First-principles data

Compound; Symmetry; Case; Method; Result
monoclinic Cs₃Bi₂Cu₃S₆; #12; -; r²SCANh; energy of formation -0.78 eV/atom
CuPdO2; P42/mmc; -; r²SCAN+U; net moment 0.00 μB/atom
tetragonal Sr₂MgGe₂O₇; #113; -; the RPA on formation and cohesion (on r²SCAN's orbitals); "cohesive energy by the RPA 5.13 eV per atom; formation energy by the RPA -2.68 eV per atom"
rhombohedral Sc₂Mn₃Ni(112̄0) surface; #166; -; r²SCAN; surface energy 1.73 J/m2
rhombohedral Zn₂WO₄; #160; without spin polarization; r²SCAN; calculated band gap 1.53 eV
hexagonal MnFeC(202̄1) surface; #186; without spin polarization; PBEsol; surface energy 3.40 J/m2
tetragonal Ba₂Fe₃CdAs₄; #129; -; r²SCAN; "largest atomic moment 2.94 μB; magnetisation 0.00 T; size of the spin polarisation at Fermi level 0.00 %; lead of parallel spins over the best other order -318 meV per magnetic atom"
Zr(HPO4)F2; P2; -; r²SCAN; bulk modulus 37 GPa
AuGaSiF6; P-421m; -; r²SCAN; net moment 0.00 μB/atom
rhombohedral MgAl₃GeN₅; #160; -; r²SCAN; net moment 0.00 μB/atom
orthorhombic ScHfMn₂Be₂; #44; without spin polarization; r²SCAN; volume 13.1 Å³/atom
triclinic ScSiBi₄; #2; -; r²SCAN+rVV10; "density 8.79 g/cm³; energy above competing phases 70 meV/atom; cohesive energy 3.43 eV/atom; states at Fermi level 0.50 per eV per atom"